{"compound": "Rh", "space_group": "No. 225", "system": "brittle cleavage along a (111) sheet of Fe solutes occupying Rh lattice sites, 4.0 Fe per nm² or 1 per 4 primitive cells of the plane, neutral cell, cut between atomic planes 2.19 Å apart", "method": "PBEsol on rescaled r²SCAN geometries", "remark": "not checked against measurements", "relaxed work of separation (both faces together) [J/m²]": 4.91}
{"compound": "TiB2", "space_group": "No. 191", "system": "cleavage along the (10-10) plane, AlB2-type structure, cut between atomic planes 0.87 Å apart, with B outermost on one side and Ti on the other", "method": "RPBE on rescaled r²SCAN geometries", "remark": "not checked against measurements", "relaxed work of separation (both faces together, in the 1×1 cell) [J/m²]": 8.42, "rigid work of separation (both faces together, unrelaxed) [J/m²]": 9.39, "peak traction (in rigid separation, estimated at r2SCAN's peak opening) [GPa]": 62.5}